First-principles data

When the Ga$_{\mathrm{Te}}$ defect in SnTeS$_{4}$ (#31) (substitution level 1/4) is calculated with SCAN+rVV10 (remark: doubtful: the cell isn't fully relaxed), the calculated largest energy gap near the Fermi level is 0.586 eV and the calculated energy separation between the highest filled and lowest empty states is 0.000 eV.
When Ga substituting for Ti in ScAgTiS4 (Imma) (1 in 4) is calculated with DFT-HSE06, the calculated largest energy gap near the Fermi level is 0.762 eV and the calculated energy separation between the highest filled and lowest empty states is 0.000 eV.
As measured, undoped GeO2 (hexagonal, quartz type, P3121) has a band gap of 6.6 eV. We ran DFT-HSE06 on the Pd$_{\mathrm{Ge}}$ defect in alpha-quartz germanium oxide (#152) (substitution level 1/9) and found that its calculated largest energy gap near the Fermi level is 2.312 eV, its calculated energy separation between the highest filled and lowest empty states is 2.312 eV, its cell spin magnetic moment is 2 μ_B and its largest single-site spin moment (m$_{max}$) is 0.785 μ_B.
In experiments on undoped ZnS (2H, P63mc), the band gap is 3.91 eV (2 K, gap at Gamma). When the Ca$_{\mathrm{Zn}}$ defect in wurtzite zinc(II) sulfide (#186) (substitution level 1/18) is calculated with DFT-HSE06, the calculated largest energy gap near the Fermi level is 3.409 eV and the calculated energy separation between the highest filled and lowest empty states is 3.409 eV.
We ran rVV10 on the Br$_{\mathrm{Te}}$ defect in Sb$_{2}$Se$_{2}$Te (#160) (substitution level 1/7) and found that its calculated largest energy gap near the Fermi level is 0.343 eV and its calculated energy separation between the highest filled and lowest empty states is 0.000 eV.
When thortveitite (Sc2Si2O7) (C2/m) is calculated with DFT-HSE06, the calculated largest energy gap near the Fermi level is 6.386 eV and the calculated energy separation between the highest filled and lowest empty states is 6.386 eV.
When the Sc$_{\mathrm{Ti}}$ defect in TiSn$_{3}$SSe$_{7}$ (#156) (substitution level 1/4) is calculated with DFT-HSE06, the calculated largest energy gap near the Fermi level is 0.754 eV and the calculated energy separation between the highest filled and lowest empty states is 0.000 eV.
When the Zn$_{\mathrm{Al}}$ defect in Ga$_{3}$AlP$_{3}$Sb (#38) (substitution level 1/4) is calculated with DFT-HSE06, the calculated largest energy gap near the Fermi level is 0.258 eV and the calculated energy separation between the highest filled and lowest empty states is 0.000 eV.
We ran MS2 on In$_{3}$Ga$_{4}$AlN$_{8}$ (#6) and found that its calculated largest energy gap near the Fermi level is 0.783 eV and its calculated energy separation between the highest filled and lowest empty states is 0.783 eV.
We ran DFT-PBEsol on the neutral Va$_{\mathrm{Cd}}$ defect (next to 2 Se and 2 Te) in Cd$_{8}$SSe$_{2}$Te$_{5}$ (#25) (32 atoms per supercell) (remark: doubtful: the moment doesn't fit the electron count, so bands are partly filled on this k-mesh) and found that its calculated largest energy gap near the Fermi level is 0.389 eV and its calculated energy separation between the highest filled and lowest empty states is 0.000 eV.
In experiments on Ga0.75Al0.25As (alloy, F-43m), the band gap is 1.81 eV (film, 300 K, direct, reflectivity). When the Ge$_{\mathrm{As}}$ defect (next to 2 Al and 2 Ga) in Ga$_{3}$AlAs$_{4}$ (#115) (substitution level 1/16) is calculated with DFT-HSE06, the calculated largest energy gap near the Fermi level is 1.393 eV and the calculated energy separation between the highest filled and lowest empty states is 0.000 eV.
We ran B1WC on the neutral Va$_{\mathrm{O}}$ defect (next to 1 Cd, 1 Ga and 2 In) in CdInGaO$_{4}$ (#8) (28 atoms per supercell) and found that its calculated largest energy gap near the Fermi level is 1.608 eV and its calculated energy separation between the highest filled and lowest empty states is 1.608 eV.